Computed values

| crystal | system | method | remark | result |
|---|---|---|---|---|
| V_O near the a-SiO2/β-Ga2O3(-201) interface | 1.0 Å on the β-Ga2O3 side of interface 1 | TASK | one site in one model; a metastable level in HSE06; a nearby site is lower; a lower state of another sort isn't counted; the same calculation in HSE06 missed its lab check | charge transition level (CTL) +2/+1 with the β-Ga2O3 VBM set to zero 1.73 eV |
| interstitial O near the amorphous Al2O3/β-Ga2O3(-201) interface | 4.2 Å into the β-Ga2O3 from interface 1, bonded to 2 O at charge +2, bonded to 3 Ga at charge -2 | r2SCAN | one site in one model; not converged with the cell's size; the same calculation in HSE06 missed its lab check | charge transition level (CTL) 0/-2 with the β-Ga2O3 VBM set to zero 2.15 eV |